DFT results

gallium zinc oxide (amorphous, 1 Ga per 1 Zn), O atom (bonded to 1 Ga and 3 Zn at 1.83 to 2.09 Å), non-defective cell, melt-quench realization 6 by r2SCAN with semicore states (remark: such values missed their lab check; a learned potential made the glass) => ¹⁷O quadrupolar coupling constant C_Q -3.36 MHz
amorphous In-Ga-Zn-O (In:Ga:Zn = 3:2:1), O atom (bonded to 2 Ga and 2 Zn at 1.88 to 2.11 Å), non-defective cell, melt-quench realization 4 by r2SCAN with semicore states (remark: such values missed their lab check; a learned potential made the glass) => ¹⁷O quadrupolar coupling constant C_Q -2.69 MHz
indium gallium oxide (amorphous, 1 In per 5 Ga), O atom (bonded to 4 Ga; 3.28 Å from the defect) at interstitial H (charge -1; as H on metal; nearest metals Ga at 1.9 Å, In at 1.9 Å, Ga at 3.0 Å, Ga at 3.2 Å and Ga at 3.5 Å) by HSE06 on r2SCAN geometries (remark: such values missed their lab check; a learned potential made the glass; usually not the lowest form at this charge; the sign means little, as η is near 1) => ¹⁷O quadrupolar coupling constant C_Q 3.35 MHz
amorphous In-Ga-Zn-O (In:Ga:Zn = 1:1:4), O atom (bonded to 1 In and 3 Zn at 1.95 to 2.08 Å), non-defective cell, melt-quench realization 5 by LAK on r2SCAN geometries (remark: such values missed their lab check; a learned potential made the glass) => ¹⁷O quadrupolar coupling constant C_Q -2.09 MHz
amorphous In-Ga oxide (In:Ga = 3:1), O atom (bonded to 2 In and 1 Ga at 1.90 to 2.19 Å), defect-free, quenched sample 6 by r2SCAN with semicore states (remark: such values missed their lab check; a learned potential made the glass) => ¹⁷O quadrupolar coupling constant C_Q 4.89 MHz
indium zinc oxide (amorphous, 2 In per 1 Zn), O atom (bonded to 3 In and 1 Zn; 3.41 Å from the defect) at an O vacancy holding two H (charge +2; as one H on metal and a hydroxyl; the missing O was bonded to 4 In; nearest metals In at 1.9 Å, In at 2.0 Å, In at 2.4 Å, In at 2.6 Å and In at 3.3 Å) by HSE06 on r2SCAN geometries (remark: such values missed their lab check; a learned potential made the glass; includes a lasting rearrangement of the glass) => ¹⁷O quadrupolar coupling constant C_Q 1.37 MHz
amorphous Ga-Zn oxide (Ga:Zn = 5:1), O atom (bonded to 3 Ga at 1.83 to 1.93 Å) (the higher in coupling of 2 such), defect-free, quenched sample 8 by LAK on r2SCAN geometries (remark: such values missed their lab check; a learned potential made the glass) => ¹⁷O quadrupolar coupling constant C_Q 5.26 MHz
indium gallium oxide (amorphous, 2 In per 1 Ga), O atom (bonded to 2 In and 1 Ga; 2.89 Å from the defect) at an O vacancy holding two H (charge 0; as two H on metals; the missing O was bonded to 2 In and 1 Ga; nearest metals Ga at 1.9 Å, In at 2.0 Å, In at 2.1 Å, In at 3.4 Å and In at 3.8 Å) by r2SCAN meta-GGA (remark: such values missed their lab check; a learned potential made the glass; the structure isn't a minimum in HSE06; includes a lasting rearrangement of the glass) => ¹⁷O quadrupolar coupling constant C_Q -4.71 MHz, electric field gradient asymmetry parameter 0.80